Relaxed structures from a DFT study of these cases:
- a Si dangling bond (backed by two C and one O) with added H near the interface of SiO2 on 3C-SiC(001)
- a Si dangling bond (backed by two C and one O) near the interface of SiO2 on 3C-SiC(001)

They can include metastable forms and reference structures, such as a clean host or a free molecule. Learned potentials proposed many of the starting structures, and made any amorphous part.

A periodic cell (C78H5O73Si115, charge -1), relaxed in r2SCAN:
271
Lattice="11.1075 0 0 0 11.1075 0 -0.1106 0.0159 25.7535" pbc="T T T"
O 9.457 7.999 0.001
O 4.931 9.207 0.009
Si 0.564 4.386 0.489
Si 7.882 4.895 0.546
Si 3.5 5.719 0.479
Si 5.764 7.938 0.593
Si 8.6 9.256 0.592
Si 6.658 1.01 0.748
Si 2.707 1.572 0.664
Si 1.477 8.874 0.75
Si 10.981 0.115 0.809
Si 9.377 2.448 0.81
Si 5.15 3.367 0.822
Si 10.224 6.86 0.825
Si 4.183 10.303 0.893
C 2.064 5.071 1.548
C 4.6 6.848 1.597
C 6.465 4.304 1.725
C 7.191 8.575 1.659
C 1.258 0.948 1.753
C 8.036 1.69 1.837
C 3.816 2.533 1.816
C 10.636 3.435 1.756
C 8.911 5.943 1.752
C 0.393 7.767 1.799
C 9.7 10.27 1.767
C 5.495 0.055 1.868
C 2.861 9.455 1.855
Si 2.912 3.846 2.792
Si 5.522 5.593 2.76
Si 1.26 6.411 2.77
Si 8.025 7.258 2.792
Si 3.747 8.104 2.808
Si 8.872 0.416 2.894
Si 4.649 1.306 2.949
Si 0.406 2.199 2.857
Si 7.243 3.021 2.892
Si 9.776 4.699 2.865
Si 10.591 9.007 2.884
Si 6.371 9.845 2.852
Si 2.059 10.751 2.916
C 10.204 1.305 3.925
C 1.663 3.033 3.948
C 4.218 4.729 3.861
C 11.073 5.574 3.897
C 6.759 6.438 3.903
C 2.507 7.246 3.904
C 9.308 8.118 3.914
C 5.058 8.969 3.896
C 3.351 0.459 3.996
C 5.94 2.18 3.975
C 8.51 3.865 3.969
C 0.767 9.873 3.957
C 7.621 10.676 3.976
Si 11.038 0.036 5.047
Si 9.354 2.577 5.043
Si 5.063 3.462 5.019
Si 0.799 4.303 5.025
Si 7.63 5.158 5.019
Si 3.365 5.989 4.997
Si 10.196 6.848 5
Si 5.913 7.709 5.009
Si 1.643 8.554 5.004
Si 8.478 9.401 5.039
Si 4.213 10.256 5.029
Si 6.781 0.872 5.052
Si 2.502 1.749 5.058
C 5.493 0.011 6.12
C 1.216 0.886 6.13
C 8.07 1.721 6.12
C 3.789 2.599 6.12
C 10.632 3.44 6.124
C 6.346 4.307 6.103
C 2.077 5.153 6.096
C 8.918 6.002 6.104
C 4.63 6.858 6.09
C 0.363 7.706 6.088
C 7.196 8.558 6.11
C 2.922 9.408 6.101
C 9.764 10.266 6.114
Si 8.917 0.437 7.217
Si 4.644 1.301 7.212
Si 0.364 2.155 7.234
Si 7.209 3.011 7.2
Si 2.916 3.875 7.197
Si 9.769 4.718 7.216
Si 5.483 5.587 7.183
Si 1.219 6.431 7.191
Si 8.067 7.292 7.2
Si 3.773 8.134 7.196
Si 10.63 8.988 7.199
Si 6.357 9.842 7.217
Si 2.069 10.698 7.211
C 6.768 6.444 8.25
C 3.353 0.447 8.296
C 10.191 1.281 8.306
C 5.937 2.156 8.284
C 1.65 3.019 8.305
C 8.484 3.852 8.296
C 4.182 4.743 8.252
C 11.06 5.577 8.294
C 2.481 7.297 8.278
C 9.365 8.136 8.29
C 5.054 8.993 8.284
C 0.789 9.841 8.295
C 7.653 10.686 8.298
Si 5.036 3.455 9.312
Si 7.625 5.173 9.325
Si 6.819 0.874 9.388
Si 2.503 1.734 9.395
Si 9.329 2.548 9.408
Si 0.792 4.294 9.402
Si 3.326 6.016 9.357
Si 10.219 6.861 9.397
Si 5.915 7.708 9.357
Si 1.63 8.566 9.399
Si 8.529 9.415 9.402
Si 4.207 10.273 9.387
Si 11.039 11.105 9.415
C 6.239 4.428 10.322
C 5.527 0.019 10.426
C 3.816 2.613 10.444
C 8.918 5.976 10.416
C 4.585 6.882 10.428
C 7.237 8.527 10.417
C 1.206 0.868 10.473
C 8.122 1.631 10.508
C 10.619 3.399 10.469
C 2.069 5.183 10.482
C 0.386 7.721 10.538
C 2.895 9.424 10.486
C 9.808 10.232 10.56
H 6.723 3.687 10.951
Si 4.685 1.309 11.501
Si 2.953 3.914 11.538
Si 9.737 4.68 11.505
Si 5.434 5.62 11.499
Si 8.085 7.237 11.515
Si 6.389 9.809 11.471
Si 0.38 2.133 11.594
Si 1.212 6.437 11.644
Si 3.752 8.13 11.551
Si 2.055 10.725 11.58
Si 8.964 0.391 11.735
Si 10.649 8.971 11.705
Si 7.59 2.396 12.118
C 3.401 0.482 12.538
C 6.757 6.403 12.523
C 5.091 8.99 12.499
C 1.709 3.017 12.569
C 10.989 5.519 12.596
C 5.898 2.041 12.739
C 8.521 3.873 12.662
C 4.21 4.765 12.674
C 9.355 8.013 12.732
C 7.628 10.529 12.651
C 10.278 1.303 12.839
C 2.499 7.278 12.822
C 0.818 9.9 12.833
Si 5.979 7.743 13.541
Si 4.26 10.285 13.525
Si 2.681 1.821 13.617
Si 0.766 4.233 13.603
Si 7.483 5.069 13.606
Si 5.076 3.425 13.658
Si 6.675 0.59 13.755
Si 9.945 6.532 13.77
Si 8.358 9.218 13.768
Si 9.437 2.735 13.854
Si 3.611 6.131 13.886
Si 1.872 8.75 13.868
Si 0.253 0.26 13.964
O 6.282 4.266 14.427
O 4.871 7.017 14.429
O 3.182 9.529 14.434
O 1.596 1.045 14.527
O 3.842 2.653 14.459
O 10.766 3.466 14.489
H 1.691 4.883 14.487
O 8.605 5.864 14.468
O 7.09 8.447 14.493
O 5.354 10.983 14.457
H 9.208 9.692 14.849
O 7.532 0.526 15.137
O 10.841 6.561 15.112
O 8.583 2.744 15.274
O 1.195 8.551 15.324
O 3.204 5.715 15.413
O 10.688 0.034 15.454
Si 7.919 1.621 16.23
Si 0.447 7.464 16.215
Si 10.581 0.72 16.922
Si 2.66 5.554 16.909
H 5.994 9.638 16.931
O 0.224 2.149 16.971
O 2.122 4.035 16.963
O 6.6 2.02 17.073
O 1.436 6.59 17.145
O 9.017 1.01 17.232
O 10.481 8.167 17.16
Si 1.184 3.08 17.849
O 5.729 4.26 17.949
O 5.966 9.57 17.89
O 3.717 5.857 18.101
O 0.004 10.88 18.124
O 6.112 6.91 18.181
Si 6.1 2.759 18.416
O 8.269 8.337 18.414
O 2.159 2.036 18.615
Si 5.236 5.639 18.624
Si 9.784 7.869 18.576
Si 6.684 8.347 18.657
O 0.327 4.062 18.821
O 9.822 6.273 18.888
O 4.805 2.048 19.137
O 7.38 2.824 19.406
Si 10.635 10.45 19.61
Si 3.294 2.19 19.741
Si 10.567 5.089 19.707
O 10.548 8.815 19.675
O 9.136 10.99 19.872
O 5.453 5.475 20.223
O 3.111 3.679 20.327
O 6.444 8.571 20.25
O 9.483 4.152 20.465
O 0.473 0.056 20.715
Si 8.191 3.216 20.748
O 0.414 5.931 20.713
O 6.688 0.026 20.861
O 2.068 8.246 20.86
O 2.873 1.2 20.959
O 4.316 9.767 21.108
Si 8.274 0.277 21.168
Si 5.921 9.739 21.24
Si 1.556 6.796 21.428
O 8.577 1.833 21.505
O 2.915 5.925 21.469
O 7.21 4.05 21.702
Si 5.919 4.998 21.695
Si 1.6 0.562 21.761
Si 3.197 4.378 21.774
Si 3.03 9.144 21.852
O 4.686 4.184 22.357
O 8.723 10.39 22.394
O 2.167 10.351 22.491
O 6.274 6.264 22.598
O 2.113 3.847 22.821
O 6.332 9.483 22.796
O 0.998 1.563 22.91
O 1.134 7.035 22.987
O 3.481 8.187 23.079
O 8.199 7.802 23.316
Si 7.866 9.394 23.354
Si 1.451 2.82 23.856
Si 7.096 6.742 23.882
Si 2.386 7.379 23.961
O 2.971 6.093 24.697
O 0.378 3.592 24.797
O 7.692 5.585 24.817
O 6.055 7.379 24.913
O 8.075 9.879 24.882
O 2.466 2.409 25.032
O 1.979 8.245 25.208
H 7.034 0.248 25.401
O 3.32 0.294 25.742
O 10.049 1.279 25.727
O 5.757 2.231 25.707
O 8.502 3.571 25.694
O 4.334 4.516 25.709
O 10.874 5.778 25.682
O 0.518 10.08 25.739

A periodic cell (C78H5O73Si115, net moment 1 μB), relaxed in r2SCAN:
271
Lattice="11.1075 0 0 0 11.1075 0 -0.1106 0.0159 25.7535" pbc="T T T"
O 9.468 7.992 0.01
O 4.943 9.199 0.016
Si 0.572 4.377 0.495
Si 3.505 5.71 0.481
Si 7.893 4.888 0.551
Si 5.772 7.927 0.597
Si 8.609 9.248 0.597
Si 2.715 1.565 0.665
Si 10.99 0.105 0.815
Si 6.667 1.001 0.754
Si 9.386 2.439 0.817
Si 5.16 3.359 0.826
Si 10.234 6.852 0.831
Si 1.488 8.864 0.758
Si 4.192 10.294 0.897
C 2.072 5.062 1.558
C 4.607 6.839 1.605
C 6.474 4.297 1.733
C 7.2 8.565 1.666
C 1.268 0.94 1.76
C 8.045 1.681 1.848
C 3.825 2.525 1.822
C 10.644 3.427 1.767
C 8.922 5.935 1.762
C 0.403 7.758 1.81
C 9.709 10.261 1.777
C 5.503 0.045 1.877
C 2.871 9.447 1.866
Si 2.921 3.839 2.795
Si 5.53 5.585 2.762
Si 1.271 6.402 2.776
Si 8.034 7.249 2.796
Si 3.756 8.094 2.813
Si 8.88 0.406 2.9
Si 0.416 2.191 2.861
Si 7.251 3.014 2.896
Si 9.787 4.692 2.872
Si 10.6 8.998 2.89
Si 6.379 9.834 2.856
Si 2.068 10.743 2.92
Si 4.657 1.298 2.953
C 10.213 1.297 3.934
C 4.227 4.721 3.87
C 11.085 5.566 3.91
C 6.768 6.43 3.91
C 2.517 7.236 3.917
C 9.317 8.108 3.925
C 5.067 8.957 3.907
C 3.36 0.452 4.005
C 5.948 2.172 3.984
C 1.673 3.026 3.956
C 8.519 3.858 3.978
C 0.777 9.864 3.966
C 7.628 10.663 3.988
Si 11.047 0.027 5.05
Si 9.366 2.571 5.044
Si 5.072 3.455 5.022
Si 0.815 4.296 5.032
Si 7.638 5.152 5.022
Si 3.377 5.98 5.005
Si 10.206 6.84 5.006
Si 5.921 7.696 5.016
Si 1.653 8.545 5.009
Si 8.486 9.386 5.046
Si 4.22 10.245 5.032
Si 6.787 0.862 5.055
Si 2.511 1.742 5.06
C 1.226 0.879 6.138
C 8.08 1.713 6.124
C 3.797 2.594 6.13
C 10.643 3.435 6.131
C 6.356 4.303 6.11
C 2.095 5.143 6.116
C 8.926 5.995 6.115
C 4.642 6.845 6.107
C 0.374 7.698 6.101
C 7.203 8.539 6.129
C 2.931 9.399 6.113
C 9.773 10.256 6.12
C 5.499 11.106 6.129
Si 8.928 0.428 7.209
Si 4.645 1.292 7.208
Si 0.378 2.153 7.229
Si 7.219 3.008 7.189
Si 2.938 3.867 7.215
Si 9.779 4.715 7.214
Si 5.497 5.573 7.199
Si 1.231 6.424 7.199
Si 8.073 7.271 7.217
Si 3.783 8.122 7.202
Si 10.636 8.98 7.202
Si 6.36 9.827 7.218
Si 2.076 10.691 7.213
C 3.354 0.443 8.31
C 10.202 1.276 8.303
C 5.943 2.15 8.265
C 1.659 3.016 8.316
C 8.494 3.845 8.295
C 4.214 4.729 8.289
C 11.065 5.576 8.305
C 6.778 6.41 8.292
C 2.493 7.288 8.294
C 9.371 8.13 8.303
C 5.064 8.975 8.298
C 0.794 9.836 8.304
C 7.662 10.677 8.296
Si 6.814 0.861 9.37
Si 2.5 1.732 9.407
Si 9.354 2.554 9.384
Si 5.079 3.441 9.363
Si 0.804 4.299 9.406
Si 7.635 5.129 9.374
Si 3.342 6.007 9.372
Si 10.225 6.86 9.406
Si 5.925 7.691 9.377
Si 1.637 8.562 9.403
Si 8.529 9.409 9.4
Si 4.205 10.256 9.387
Si 11.043 11.105 9.411
C 8.927 5.979 10.435
C 7.246 8.528 10.436
C 5.525 11.1 10.419
C 1.195 0.867 10.49
C 8.119 1.678 10.498
H 5.971 2.178 10.462
C 3.794 2.622 10.465
C 10.623 3.409 10.469
C 6.355 4.283 10.479
C 2.073 5.192 10.494
C 4.611 6.848 10.454
C 0.385 7.734 10.545
C 2.901 9.412 10.498
C 9.796 10.252 10.556
Si 4.71 1.313 11.501
Si 9.748 4.688 11.512
Si 5.469 5.576 11.53
Si 8.092 7.24 11.528
Si 6.389 9.819 11.468
Si 0.358 2.15 11.592
Si 7.231 2.945 11.575
Si 2.945 3.924 11.553
Si 1.217 6.452 11.647
Si 3.763 8.117 11.564
Si 2.057 10.724 11.58
Si 8.947 0.424 11.668
Si 10.645 8.987 11.703
C 3.402 0.489 12.534
C 6.768 6.414 12.547
C 5.099 8.998 12.506
C 1.695 3.022 12.574
C 8.473 3.849 12.628
C 10.994 5.536 12.598
C 7.628 10.609 12.637
C 5.991 2.089 12.735
C 4.206 4.765 12.7
C 9.352 8.035 12.738
C 10.183 1.332 12.845
C 2.498 7.29 12.835
C 0.803 9.921 12.835
Si 4.246 10.288 13.516
Si 2.671 1.822 13.61
Si 0.778 4.258 13.604
Si 7.487 5.079 13.626
Si 5.984 7.756 13.551
Si 5.085 3.433 13.684
Si 6.638 0.609 13.754
Si 9.959 6.553 13.777
Si 8.368 9.267 13.758
Si 9.422 2.798 13.851
Si 3.61 6.144 13.909
Si 1.86 8.768 13.88
Si 0.2 0.272 13.973
O 3.852 2.629 14.448
O 6.279 4.292 14.45
O 4.877 7.033 14.439
O 3.176 9.544 14.437
O 5.328 11.025 14.436
O 1.554 1.061 14.491
O 10.742 3.512 14.465
H 1.705 4.881 14.504
O 8.634 5.852 14.467
O 7.096 8.498 14.474
H 9.225 9.755 14.823
O 7.536 0.578 15.096
O 10.87 6.577 15.103
O 8.544 2.781 15.239
O 1.176 8.589 15.332
O 3.199 5.734 15.43
O 10.663 0.058 15.466
Si 7.896 1.66 16.221
Si 0.441 7.491 16.227
Si 10.563 0.75 16.937
Si 2.648 5.575 16.93
O 6.568 2.045 17.046
O 0.212 2.175 16.966
O 2.092 4.062 16.962
H 5.931 9.607 16.966
O 10.446 8.176 17.144
O 8.995 1.058 17.219
O 1.436 6.628 17.154
Si 1.171 3.099 17.861
O 5.941 9.571 17.926
O 5.706 4.264 17.96
O 3.701 5.866 18.12
O -0.023 10.902 18.128
O 6.096 6.911 18.194
Si 6.078 2.76 18.415
O 8.25 8.34 18.416
O 2.15 2.05 18.608
Si 5.221 5.643 18.645
Si 9.765 7.872 18.573
Si 6.669 8.344 18.684
O 0.317 4.071 18.84
O 9.814 6.276 18.871
O 4.79 2.033 19.125
O 7.37 2.808 19.388
Si 10.617 10.451 19.615
Si 3.283 2.182 19.742
Si 10.542 5.098 19.716
O 10.543 8.816 19.66
O 9.113 10.979 19.869
O 5.436 5.479 20.24
O 3.118 3.668 20.335
O 6.445 8.562 20.277
O 9.447 4.162 20.456
O 0.455 0.051 20.722
Si 8.17 3.206 20.739
O 0.372 5.945 20.731
O 6.674 0.021 20.874
O 2.855 1.186 20.95
O 2.047 8.243 20.87
O 4.308 9.755 21.117
Si 8.261 0.271 21.171
Si 5.911 9.734 21.261
Si 1.529 6.796 21.44
O 8.573 1.829 21.494
O 2.882 5.916 21.46
O 7.173 4.016 21.695
Si 5.905 4.992 21.708
Si 1.588 0.551 21.767
Si 3.181 4.376 21.78
Si 3.019 9.134 21.858
O 4.664 4.202 22.381
O 8.717 10.39 22.398
O 2.159 10.343 22.497
O 6.295 6.252 22.603
O 2.094 3.839 22.821
O 6.329 9.481 22.816
O 0.992 1.55 22.92
O 1.123 7.032 23.004
O 3.475 8.173 23.081
O 8.204 7.803 23.326
Si 7.866 9.393 23.362
Si 1.448 2.809 23.861
Si 7.109 6.735 23.889
Si 2.385 7.367 23.968
O 2.967 6.076 24.7
O 0.379 3.576 24.811
O 7.713 5.584 24.827
O 6.059 7.36 24.922
O 8.085 9.875 24.891
O 2.47 2.402 25.035
O 2 8.232 25.225
H 7.044 0.238 25.41
O 3.329 0.286 25.749
O 10.056 1.269 25.737
O 5.767 2.222 25.715
O 8.509 3.561 25.704
O 4.344 4.51 25.716
O 10.885 5.77 25.691
O 0.527 10.069 25.748

A periodic cell (C78H5O73Si115, net moment 1 μB), relaxed in r2SCAN:
271
Lattice="11.1075 0 0 0 11.1075 0 -0.1106 0.0159 25.7535" pbc="T T T"
O 9.462 7.999 0.002
O 4.938 9.207 0.007
Si 0.567 4.383 0.486
Si 7.888 4.895 0.543
Si 3.5 5.718 0.474
Si 5.766 7.935 0.588
Si 8.604 9.255 0.589
Si 6.662 1.01 0.744
Si 2.711 1.573 0.657
Si 1.483 8.873 0.746
Si 10.985 0.113 0.805
Si 9.381 2.446 0.807
Si 5.155 3.367 0.818
Si 10.228 6.859 0.822
Si 4.187 10.303 0.888
C 2.067 5.069 1.549
C 4.601 6.847 1.597
C 6.469 4.304 1.725
C 7.195 8.573 1.658
C 1.262 0.948 1.751
C 8.04 1.69 1.837
C 3.82 2.533 1.814
C 10.639 3.433 1.757
C 8.916 5.942 1.753
C 0.398 7.766 1.798
C 9.704 10.269 1.768
C 5.498 0.054 1.867
C 2.866 9.456 1.855
Si 2.915 3.846 2.787
Si 5.525 5.593 2.754
Si 1.264 6.409 2.766
Si 8.028 7.257 2.788
Si 3.75 8.104 2.803
Si 6.374 9.844 2.846
Si 8.876 0.415 2.889
Si 4.652 1.306 2.944
Si 0.41 2.198 2.852
Si 7.247 3.021 2.888
Si 9.78 4.699 2.862
Si 10.595 9.006 2.88
Si 2.063 10.751 2.911
C 10.207 1.304 3.926
C 1.667 3.033 3.948
C 4.221 4.729 3.862
C 11.077 5.574 3.898
C 6.763 6.438 3.903
C 2.51 7.246 3.905
C 9.312 8.117 3.915
C 5.062 8.968 3.897
C 3.355 0.46 3.995
C 5.944 2.18 3.975
C 8.514 3.865 3.97
C 0.772 9.872 3.957
C 7.624 10.675 3.976
Si 11.042 0.035 5.042
Si 6.784 0.871 5.046
Si 9.359 2.577 5.038
Si 5.067 3.462 5.013
Si 0.804 4.303 5.019
Si 7.634 5.158 5.014
Si 3.369 5.989 4.992
Si 10.2 6.848 4.995
Si 5.916 7.708 5.004
Si 1.648 8.554 5
Si 8.482 9.4 5.033
Si 4.216 10.255 5.024
Si 2.506 1.749 5.052
C 5.496 0.011 6.121
C 1.221 0.886 6.131
C 8.074 1.721 6.12
C 3.794 2.6 6.122
C 10.637 3.44 6.125
C 6.35 4.308 6.104
C 2.081 5.153 6.098
C 8.922 6.003 6.106
C 4.633 6.858 6.091
C 0.367 7.706 6.09
C 7.2 8.558 6.111
C 2.926 9.409 6.103
C 9.768 10.265 6.114
Si 8.922 0.436 7.207
Si 4.645 1.3 7.206
Si 0.372 2.156 7.227
Si 7.212 3.012 7.19
Si 2.92 3.876 7.192
Si 9.774 4.719 7.208
Si 5.487 5.588 7.179
Si 1.223 6.432 7.187
Si 8.07 7.292 7.194
Si 3.777 8.134 7.192
Si 10.633 8.988 7.194
Si 6.358 9.84 7.209
Si 2.074 10.698 7.206
C 3.355 0.449 8.3
C 10.196 1.281 8.305
C 5.942 2.157 8.285
C 1.657 3.018 8.31
C 8.487 3.852 8.295
C 4.186 4.743 8.254
C 11.063 5.577 8.297
C 6.772 6.446 8.253
C 2.485 7.298 8.28
C 9.369 8.135 8.294
C 5.058 8.993 8.287
C 0.792 9.842 8.296
C 7.657 10.686 8.297
Si 5.037 3.455 9.307
Si 7.631 5.176 9.32
Si 6.813 0.867 9.373
Si 2.508 1.735 9.399
Si 9.344 2.555 9.392
Si 0.801 4.296 9.399
Si 3.33 6.017 9.356
Si 10.223 6.86 9.397
Si 5.918 7.709 9.358
Si 1.635 8.568 9.396
Si 8.529 9.411 9.396
Si 4.207 10.271 9.384
Si 11.046 11.107 9.409
C 6.235 4.441 10.316
C 5.531 0.018 10.425
C 8.92 5.973 10.424
C 4.586 6.884 10.434
C 7.242 8.529 10.426
C 1.204 0.87 10.482
C 8.128 1.631 10.497
C 3.829 2.613 10.457
C 10.622 3.401 10.468
C 2.076 5.183 10.484
C 0.39 7.724 10.537
C 2.897 9.425 10.49
C 9.811 10.232 10.557
H 6.71 3.698 10.953
Si 4.696 1.3 11.504
Si 2.959 3.915 11.54
Si 9.748 4.679 11.501
Si 5.432 5.627 11.505
Si 8.09 7.237 11.518
Si 6.389 9.814 11.468
Si 0.376 2.142 11.592
Si 1.218 6.441 11.639
Si 3.751 8.131 11.554
Si 2.057 10.725 11.58
Si 8.976 0.378 11.707
Si 10.655 8.971 11.701
Si 7.552 2.471 12.014
C 3.408 0.481 12.543
C 6.764 6.401 12.529
C 5.096 8.992 12.501
C 1.711 3.017 12.569
C 10.991 5.522 12.59
C 8.527 3.849 12.678
C 4.216 4.762 12.683
C 9.359 8.019 12.733
C 7.63 10.562 12.654
C 5.943 2.027 12.761
C 2.497 7.279 12.826
C 0.813 9.909 12.831
C 10.239 1.319 12.854
Si 5.983 7.744 13.543
Si 4.245 10.271 13.528
Si 2.679 1.819 13.616
Si 0.795 4.257 13.595
Si 7.485 5.072 13.617
Si 5.086 3.428 13.672
Si 6.636 0.553 13.789
Si 9.959 6.538 13.772
Si 8.371 9.229 13.768
Si 9.484 2.775 13.897
Si 3.608 6.133 13.903
Si 1.856 8.749 13.872
Si 0.234 0.257 13.978
O 6.29 4.266 14.439
O 4.875 7.021 14.429
O 3.169 9.521 14.438
O 1.581 1.049 14.512
O 3.854 2.639 14.451
O 10.803 3.501 14.507
H 1.735 4.918 14.452
O 8.622 5.856 14.461
O 7.097 8.462 14.48
O 5.329 10.963 14.481
H 9.22 9.718 14.841
O 7.535 0.556 15.124
O 10.866 6.551 15.103
O 8.595 2.748 15.275
O 1.16 8.572 15.318
O 3.213 5.722 15.43
O 10.678 0.042 15.464
Si 7.916 1.633 16.244
Si 0.436 7.473 16.221
Si 10.576 0.719 16.943
O 2.076 4.053 16.943
Si 2.647 5.56 16.924
O 0.208 2.153 16.979
H 5.924 9.605 16.964
O 6.589 2.037 17.06
O 1.441 6.62 17.146
O 10.443 8.16 17.141
O 9.006 1.008 17.236
Si 1.172 3.087 17.858
O 5.95 9.572 17.924
O 5.715 4.26 17.952
O 3.695 5.84 18.122
O 0 10.872 18.13
O 6.08 6.912 18.19
Si 6.09 2.76 18.42
O 8.248 8.322 18.415
O 2.166 2.047 18.598
Si 5.219 5.633 18.641
Si 9.764 7.857 18.571
Si 6.667 8.339 18.68
O 0.323 4.057 18.843
O 9.816 6.26 18.866
O 4.802 2.036 19.132
O 7.38 2.817 19.394
Si 10.628 10.433 19.617
Si 3.291 2.183 19.74
Si 10.55 5.091 19.716
O 10.542 8.798 19.662
O 9.127 10.971 19.866
O 5.443 5.465 20.234
O 3.118 3.67 20.33
O 6.446 8.559 20.274
O 9.459 4.16 20.468
O 0.463 0.037 20.723
Si 8.179 3.207 20.747
O 0.383 5.947 20.72
O 6.684 0.02 20.861
O 2.857 1.188 20.947
O 2.055 8.248 20.861
O 4.312 9.761 21.107
Si 8.27 0.268 21.164
Si 5.916 9.736 21.252
Si 1.537 6.8 21.43
O 8.582 1.824 21.491
O 2.89 5.92 21.455
O 7.18 4.014 21.703
Si 5.908 4.987 21.707
Si 1.593 0.55 21.765
Si 3.182 4.378 21.774
Si 3.026 9.138 21.851
O 4.665 4.198 22.377
O 8.722 10.387 22.393
O 2.169 10.346 22.498
O 6.29 6.253 22.596
O 2.09 3.844 22.812
O 6.329 9.488 22.808
O 0.994 1.552 22.914
O 1.125 7.039 22.992
O 3.481 8.174 23.073
O 8.2 7.805 23.319
Si 7.865 9.397 23.356
Si 1.445 2.814 23.853
Si 7.102 6.74 23.881
Si 2.385 7.374 23.959
O 2.959 6.082 24.695
O 0.374 3.583 24.802
O 7.706 5.59 24.82
O 6.051 7.366 24.912
O 8.08 9.882 24.884
O 2.468 2.413 25.029
O 1.998 8.244 25.212
H 7.04 0.247 25.399
O 3.324 0.295 25.739
O 10.051 1.276 25.727
O 5.762 2.231 25.706
O 8.504 3.569 25.694
O 4.34 4.519 25.709
O 10.879 5.776 25.682
O 0.522 10.077 25.738
